Calculated properties

| Compound | Symmetry | System | Theory | Result |
|---|---|---|---|---|
| Fe₆BSiGe | P6̄, No. 174 | - | SevenNet-0 (machine-learned potential) | cell volume per atom 10.9 Å³/atom |
| RbScCr₂O₈ | C2/m, No. 12 | neutral scandium antisite on the chromium site (Sc_Cr), supercell size: 36 atoms, reference: pure elements | PBEsol | energy of formation 1.42 eV |